{"formula": "KLi4Cu3Cl12", "sg": "Im-3", "xc": "DFT-r2SCAN", "μ_0M_s [T]": 0.058, "spin polarization P at the Fermi energy [%]": 100}
{"formula": "ScTi5In2", "sg": "Amm2", "xc": "DFT-r2SCAN", "μ_0M_s [T]": 0.60, "spin polarization P at the Fermi energy [%]": 5}
{"formula": "Sc12ZnIn3", "sg": "P4/mmm", "xc": "DFT-r2SCAN", "μ_0M_s [T]": 0.22, "spin polarization P at the Fermi energy [%]": 74}
{"formula": "CuSO4·3H2O", "sg": "Cc", "xc": "r2SCAN+U", "μ_0M_s [T]": 0.088}
{"formula": "VNi12Cu3", "sg": "P4/mmm", "xc": "DFT-r2SCAN", "μ_0M_s [T]": 0.34, "spin polarization P at the Fermi energy [%]": -41}
{"formula": "CsCdPuSe3", "sg": "Cmcm", "xc": "r2SCAN+rVV10", "μ_0M_s [T]": 0.30}
{"formula": "Pb3Cu3(PO4)4", "sg": "C2/c", "xc": "DFT-r2SCAN", "μ_0M_s [T]": 0.033}
{"formula": "Ca2MnRuO6", "sg": "C2/m", "xc": "r2SCAN+U", "μ_0M_s [T]": 0.10, "spin polarization P at the Fermi energy [%]": 100}